Simulation summary

compound & system & theory & remark & result \\
\hline
dried amorphous SiO2, with strained, exposed Si and 1.4 free OH per nm² & surface O atom (bonded to H and Si, and to Hf of the adsorbate; 0.3 Å below the adsorbate-free surface's top heavy atom) beside intact adsorbed HfBr4, coverage 0.69 per nm² & HSE06 ΔSCF on r²SCAN+rVV10 geometries & its lab check passed, but had no case like this; one small patch, and a learned potential made the glass; the surface is metastable, as it has a lower form; at best metastable, as a reacted form is lower & core-level O 1s binding energy (from the vacuum level of the adsorbate-free surface, calibrated to one measured line) 539.56 eV; core-level O 1s binding-energy shift (relative to the substrate's own line) 1.40 eV \\
slab of Si(100)-(2×1) with each dimer atom capped by one H and HF subsequently added at an areal density of 1.7 nm⁻² & recoil ejection of F from the surface, 1.18 nm² slab at 0 K, F launched at 7.781 eV along the outward normal from 0.13 Å below the top atom, 1 bond to substrate Si, single run & r²SCAN molecular dynamics & - & magnetic moment within the F's atomic spheres (at 6.26 fs) 0.00 μB; magnetic moment within the F's atomic spheres (at 13.45 fs) 0.00 μB; magnetic moment within the F's atomic spheres (at 20.51 fs) 0.00 μB; magnetic moment within the F's atomic spheres (at 31.01 fs) 0.00 μB; magnetic moment within the F's atomic spheres (at 43.01 fs) 0.45 μB; magnetic moment within the F's atomic spheres (at 58.01 fs) 0.50 μB \\
amorphous InGaZnO4 (a-InGaZnO4) & O atom (neighbours Ga at 2.04 Å (which has 5 O), In at 2.05 Å (5 O), In at 2.18 Å (6 O); 2.61 Å from the defect) at interstitial H (charge -1; as H on metal; nearest metals Zn at 1.7 Å, Zn at 1.7 Å, In at 2.6 Å, Ga at 3.3 Å and Zn at 3.3 Å) & LAK ΔSCF on r²SCAN geometries & not checked against measurements; a learned potential made the glass; usually not the lowest form at this charge; without the cell's charged background, about 0.2 eV higher per unit of positive charge & core-level O 1s binding-energy shift (relative to its element's mean in the defect-free film) -0.80 eV \\
Al + Rb system (two neutral atoms in free space) & lowest electronic state identified & scalar-relativistic r²SCAN & - & energy of the next electron configuration found above the lowest (2.6 Å apart) 0.37 eV; energy of the next electron configuration found above the lowest (2.8 Å apart) 0.10 eV \\
beta-silicon nitride & antisite N on the Si sublattice, charge -2, spin 1/2, about C1 symmetry, nucleus: Si with 4 N at 1.72 to 1.77 Å, 2.8 Å from the atom with the most spin & DD-PBE0 on HSE06 geometries & the isotropic part lacks core polarization & isotropic ²⁹Si hyperfine coupling a -8.21 MHz; axial ²⁹Si hyperfine coupling b (A∥ = a + 2b) -2.48 MHz \\
3C-silicon carbide & substitutional Sn impurity at the Si site, charge state 0, defect concentration 1×10²⁰ cm⁻³, T = 300 K, within the RTA & PBEsol (partly with r²SCAN force constants) + T-matrix and Boltzmann transport & the same calculation in r2SCAN missed its lab check; may not be converged in the phonon mesh; from a small supercell, whose images affect the defect strongly & phonon frequency (below which 50% of the heat is carried) 3.0 THz; phonon mean free path (below which 50% of the heat is carried) 350 nm \\
gas-phase ion-pair formation e⁻ + AsMe2(NCO) → AsMe(NCO)⁺ + CH3⁻ + e⁻ & - & B2GP-PLYP-D3(BJ)//ωB97X-D3(BJ) & not checked against measurements & thermochemical threshold energy at 0 K 10.63 eV \\
an O vacancy with added 2 H near the interface of amorphous HfO2 on amorphous InGaZnO4 & 0.0 Å into the amorphous HfO2 from interface 1 & HISS & one site in one model; shallow levels aren't counted; the passivant doesn't stay bonded at the defect; includes a wider rearrangement of the stack; its depth differs with its charge & stable charge across the gap of amorphous InGaZnO4 4 e \\
first transition state in the aqueous cleavage of the In-O bond of In(OH)2(H2O)-OIn(OH)2(H2O) (a cluster model of In2O3) by oxalic acid & 3 further explicit waters, etchant at 1 mol/L, a path on which the metal first binds the new group; at this point: In-O forms & ωB97M-V/SMD//B3LYP-D4 & - & In-O Wiberg bond order (bond to the leaving group) 0.41; intrinsic atomic orbital charge on the central In 1.64 e; intrinsic atomic orbital charge on the leaving O -0.89 e; In-O Wiberg bond order (forming bond) 0.09 \\
OH adsorbed on bare Mo(110) & coverage 0.89 per nm², intact & RPBE & the same calculation in r2SCAN+rVV10 missed its lab check & adsorption energy (negative if bound) -3.84 eV \\
(010)-oriented YF3 surface & reaction Y* + F* + C2H6(g) → Y(C2H5)* + HF(g) at a top Y atom (originally bonded to 8 F), 1.66 nm² slab cell & rev-vdW-DF2//r²SCAN+rVV10 & not checked against measurements & reaction energy of the ligand's uptake 2.83 eV \\
Ru_6 cluster on the clean α-MoO3(010) surface & lowest-energy structure found, unreacted with the surface & PBEsol & the same calculation in r2SCAN+rVV10 missed its lab check; may include a change of the surface itself; an atom lies within the surface & energy to detach one atom as an isolated adatom 0.90 eV \\